HSE06 run on α-aluminum oxide (R-3c, #167), nitrogen–nitrogen complex (N(O)–N(O)), charge +2, spin 1, about C1 symmetry, nucleus: Al with 5 O at 1.84 to 1.97 Å and 1 N at 2.05 Å, 2.05 Å from the atom with the most spin finished: ²⁷Al quadrupolar coupling constant = 4.36 MHz, asymmetry parameter η = 0.42, local spin population from Voronoi analysis = 0.034 electrons, N_s↑ − N_s↓ in the atom's PAW sphere = 0.005 electrons, p contribution to the site's PAW-sphere spin magnetisation = 0.012 electrons, atomic d spin population ρ_d (PAW sphere) = 0.008 electrons
r2SCAN on HSE06 geometries run on aluminum nitride, arsenic substituting for aluminum, charge -1, spin 1/2, about Cs symmetry, nucleus: Al with 4 N at 1.89 to 1.90 Å, 2.81 Å from the atom with the most spin, mean of 2 alike (remark: this charge is never the stable one) finished: ²⁷Al quadrupolar coupling constant = -1.65 MHz, local spin population from Voronoi analysis = 0.038 electrons